surface-hydroxylated α-Al2O3(0001) with bridge-bonded OH at an areal density of 15.3 nm⁻², band of the Mo-F stretch of F bonded to Mo (2 modes per cell) at the reacting site before the step O-MoF5* + H2O → O-MoF4(OH)* + HF (earlier: MoF6 binds at O-H and loses F as HF), computational cell 1.4 nm² in area by PBEsol (remark: such values missed their lab check in r2SCAN+rVV10) => intensity-weighted band center in the harmonic approximation 679 cm^-1
adsorbate-free Si(001)-(2x1), band of the bend of SiH bonded to two Cl and Ge (the lower in wavenumber of 2 such; one mode per cell) at the reacting site after the step SiH2Cl2(g) → SiHCl2* + H* (at the two atoms of one dimer (bare Si and bare Ge)), computational cell 2.4 nm² in area by rev-vdW-DF2 (remark: the product may have lower forms) => ν̃_harm 704 cm^-1